Calculated properties

We ran r²SCAN on HfV3C4 in C2/m and found that its cell volume per atom is 9.8 Å³ per atom. We ran optB88-vdW on Ge in P43212 (remark: doubtful: the gap is so narrow that the bands may be crossed or inverted) and found that its theoretical E$_{g}$ is 0.14 eV.